At the DFT-HSE06 level, trigonal ordered Cd₀.₂₅Zn₀.₇₅Se₀.₇₅Te₀.₂₅ (P3m1) shows a calculated energy band gap of 0.70 eV.
At the Stillinger-Weber (force field) level, rhombohedral ordered Cd₀.₂Zn₀.₈Se₀.₈Te₀.₂ (R3m) (at a pressure of 1 GPa) shows a lowest zone-center optical phonon frequency (negative if imaginary) of 37.03 cm-1.
According to DFT-r2SCAN, Rh2O3(II)-type In₂O₃ (under biaxial strain of -3% in the (010) plane) has a lowest zone-center optical phonon frequency (negative if imaginary) of 98.63 cm-1.
At the MS0 level, orthorhombic CdAg₂GeS₂Te₂ (Fmm2) (remark: doubtful: it includes the strain energy of another functional's geometry) shows a formation energy of -0.22 eV/atom.
According to DFT-r2SCAN, orthorhombic Y₃ZnN (Pmmm) has a lowest zone-center optical phonon frequency (negative if imaginary) of 65.69 cm-1.
At the DFT-r2SCAN level, monoclinic ordered In₀.₅Ga₀.₅S (P2₁/m) (ε_biax = +2.4% in the (010) plane, all other strains zero) shows an E_strain of 3.601 meV per atom and a half-trace of the in-plane stress tensor (compression negative) of 0.800 GPa.
At the DFT (LDA) level, orthorhombic AuNb (Cmme) shows a V/N of 16.9 Å³ per atom.
At the DFT (LDA) level, cubic InZnPt (F-43m) shows a density of states within about 0.2 eV of the Fermi energy of 0.385 states/eV per atom and a mean Fermi velocity ⟨v_F⟩ of 10.55 10⁵ m/s.
At the DFT-HSE06 level, tetragonal ordered GaAs₀.₈Sb₀.₂ (I-4m2) shows a lowest zone-center optical phonon frequency (negative if imaginary) of 54.39 cm-1.
According to DFT-PBEsol, monoclinic ordered Mg₀.₅Cd₀.₂₅Hg₀.₂₅S₀.₇₅Se₀.₂₅ (Pm) has a transverse acoustic velocity v_T in polycrystalline form of 1.885 km s⁻¹ and a θ_D from the mean sound velocity of 217.6 K.
At the DFT-PBEsol level, tetragonal ZnPd₂Zr (I4/mmm) (remark: doubtful) shows an electrical resistivity at 300 K of 41.8 μΩ cm.
According to DFT (LDA), ZrNb2Si2C5 (R3m) (remark: doubtful: it includes the strain energy of another functional's geometry) has a formation energy of 0.11 eV/atom.
At the TASK level, monoclinic ordered Ga₀.₂₅Al₀.₇₅P₀.₂₅Sb₀.₇₅ (Pm) (remark: doubtful) shows a directional harmonic mean hole mass ⟨1/m_h*⟩⁻¹ of 0.309 m_0.
At the DFT-PBEsol level, orthorhombic Cs₃FrCl₄ (Cmmm) shows a formation energy of -2.00 eV/atom.
At the vdW-DF-cx level, Ge9C (R3m) shows a density of states within about 0.2 eV of the Fermi energy of 0.088 states/eV per atom.
At the SCAN level, YScInN3 (Imm2) (-1% biaxial strain in the (001) plane) shows a calculated smallest valence-to-conduction band gap at the same k-point of 1.880 eV.